formula & system & method & remark & result \\
\hline
a-In–Ga–Zn–O with cation ratio In:Ga:Zn = 2:2:1 & 28 In atoms, defect-free, quenched sample 1 & HSE06 on r2SCAN geometries & such values missed their lab check, which had only other elements; a learned potential made the glass & mean size of the quadrupole coupling C_Q of ¹¹⁵In (over all) 207 MHz; mean size of the quadrupole coupling C_Q of ¹¹⁵In (over the 12 bonded to 5 O) 220 MHz; mean size of the quadrupole coupling C_Q of ¹¹⁵In (over the 15 bonded to 6 O) 190 MHz \\
amorphous In-Ga-Zn oxide (In:Ga:Zn = 2:1:2) & 28 In atoms, defect-free, quenched sample 4 & r2SCAN with semicore states & such values missed their lab check, which had only other elements; a learned potential made the glass & mean size of the quadrupole coupling C_Q of ¹¹⁵In (over all) 209 MHz; mean size of the quadrupole coupling C_Q of ¹¹⁵In (over the 14 bonded to 5 O) 222 MHz; mean size of the quadrupole coupling C_Q of ¹¹⁵In (over the 13 bonded to 6 O) 196 MHz \\
a-In–Ga–Zn–O with cation ratio In:Ga:Zn = 1:3:2 & 12 In atoms, defect-free, quenched sample 4 & HSE06 on r2SCAN geometries & such values missed their lab check, which had only other elements; a learned potential made the glass & mean size of the quadrupole coupling C_Q of ¹¹⁵In (over all) 212 MHz; mean size of the quadrupole coupling C_Q of ¹¹⁵In (over the 7 bonded to 5 O) 210 MHz; mean size of the quadrupole coupling C_Q of ¹¹⁵In (over the 5 bonded to 6 O) 215 MHz \\
a-In–Ga–Zn–O with cation ratio In:Ga:Zn = 1:1:4 & 12 In atoms, defect-free, quenched sample 1 & HSE06 on r2SCAN geometries & such values missed their lab check, which had only other elements; a learned potential made the glass & mean size of the quadrupole coupling C_Q of ¹¹⁵In (over all) 206 MHz; mean size of the quadrupole coupling C_Q of ¹¹⁵In (over the 9 bonded to 5 O) 214 MHz \\
amorphous In-Ga-Zn oxide (In:Ga:Zn = 10:1:1) & 60 In atoms, defect-free, quenched sample 3 & r2SCAN & such values missed their lab check, which had only other elements; a learned potential made the glass & mean size of the quadrupole coupling C_Q of ¹¹⁵In (over all) 197 MHz; mean size of the quadrupole coupling C_Q of ¹¹⁵In (over the 4 bonded to 4 O) 219 MHz; mean size of the quadrupole coupling C_Q of ¹¹⁵In (over the 22 bonded to 5 O) 217 MHz; mean size of the quadrupole coupling C_Q of ¹¹⁵In (over the 31 bonded to 6 O) 182 MHz; mean size of the quadrupole coupling C_Q of ¹¹⁵In (over the 3 bonded to 7 O) 187 MHz \\
a-In–Ga–Zn–O with cation ratio In:Ga:Zn = 3:2:1 & 36 In atoms, defect-free, quenched sample 2 & r2SCAN & such values missed their lab check, which had only other elements; a learned potential made the glass & mean size of the quadrupole coupling C_Q of ¹¹⁵In (over all) 213 MHz; mean size of the quadrupole coupling C_Q of ¹¹⁵In (over the 16 bonded to 5 O) 210 MHz; mean size of the quadrupole coupling C_Q of ¹¹⁵In (over the 18 bonded to 6 O) 206 MHz \\
amorphous In-Ga-Zn oxide (In:Ga:Zn = 4:2:3) & 32 In atoms, defect-free, quenched sample 3 & HSE06 on r2SCAN geometries & such values missed their lab check, which had only other elements; a learned potential made the glass & mean size of the quadrupole coupling C_Q of ¹¹⁵In (over all) 210 MHz; mean size of the quadrupole coupling C_Q of ¹¹⁵In (over the 3 bonded to 4 O) 287 MHz; mean size of the quadrupole coupling C_Q of ¹¹⁵In (over the 14 bonded to 5 O) 222 MHz; mean size of the quadrupole coupling C_Q of ¹¹⁵In (over the 14 bonded to 6 O) 187 MHz \\
amorphous In-Ga-O with In:Ga = 1:1 & 36 In atoms, defect-free, quenched sample 4 & LAK on r2SCAN geometries & such values missed their lab check, which had only other elements; a learned potential made the glass & mean size of the quadrupole coupling C_Q of ¹¹⁵In (over all) 214 MHz; mean size of the quadrupole coupling C_Q of ¹¹⁵In (over the 16 bonded to 5 O) 223 MHz; mean size of the quadrupole coupling C_Q of ¹¹⁵In (over the 15 bonded to 6 O) 203 MHz; mean size of the quadrupole coupling C_Q of ¹¹⁵In (over the 3 bonded to 7 O) 159 MHz \\
a-In–Ga–Zn–O with cation ratio In:Ga:Zn = 1:3:6 & defect-free & LAK on r2SCAN geometries & such values missed their lab check, which had only other elements; a learned potential made the glass & mean size of the quadrupole coupling C_Q of ¹¹⁵In (mean over 4 quenched samples) 216 MHz; mean size of the quadrupole coupling C_Q of ¹¹⁵In (lowest of 4 quenched samples) 180 MHz; mean size of the quadrupole coupling C_Q of ¹¹⁵In (highest of 4 quenched samples) 260 MHz; scatter (1σ) of the mean size of the quadrupole coupling C_Q of ¹¹⁵In (over 4 quenched samples) 39 MHz \\
amorphous InGaZnO4 & 24 In atoms, defect-free, quenched sample 7 & r2SCAN with semicore states & such values missed their lab check, which had only other elements; a learned potential made the glass & mean size of the quadrupole coupling C_Q of ¹¹⁵In (over all) 222 MHz; mean size of the quadrupole coupling C_Q of ¹¹⁵In (over the 12 bonded to 5 O) 202 MHz; mean size of the quadrupole coupling C_Q of ¹¹⁵In (over the 10 bonded to 6 O) 241 MHz \\
a-In–Ga–Zn–O with cation ratio In:Ga:Zn = 1:2:1 & 18 In atoms, defect-free, quenched sample 3 & LAK on r2SCAN geometries & such values missed their lab check, which had only other elements; a learned potential made the glass & mean size of the quadrupole coupling C_Q of ¹¹⁵In (over all) 218 MHz; mean size of the quadrupole coupling C_Q of ¹¹⁵In (over the 7 bonded to 5 O) 216 MHz; mean size of the quadrupole coupling C_Q of ¹¹⁵In (over the 11 bonded to 6 O) 220 MHz \\
a-In–Ga–Zn–O with cation ratio In:Ga:Zn = 5:1:6 & 30 In atoms, defect-free, quenched sample 1 & LAK on r2SCAN geometries & such values missed their lab check, which had only other elements; a learned potential made the glass & mean size of the quadrupole coupling C_Q of ¹¹⁵In (over all) 201 MHz; mean size of the quadrupole coupling C_Q of ¹¹⁵In (over the 13 bonded to 5 O) 226 MHz; mean size of the quadrupole coupling C_Q of ¹¹⁵In (over the 15 bonded to 6 O) 171 MHz \\